Calculated properties

According to r2SCAN meta-GGA, orthorhombic MgAgAsO₄ (Cmcm) has a volumetric mass density of 5.337 g/cm3, a nearest-neighbor distance averaged over all atoms of 1.820 Å, a unit-cell edge length a of 5.525 Å, a cell parameter along the b axis of 8.984 Å, a c of 6.797 Å and a Mg-site bond length averaged over the 6 nearest neighbours of 2.168 Å.
At the DFT (PBEsol) level, orthorhombic Sr₂MgP₂ (Cmc2₁) shows a ΔHf of -1.06 eV/atom.